Computed values

Compound & Symmetry & Method & Net magnetic moment [μB/atom] \\
\hline
calcium silver copper telluride (Ca₇Ag₁₆CuTe₁₆) & #8 & HSEsol & 0.00 \\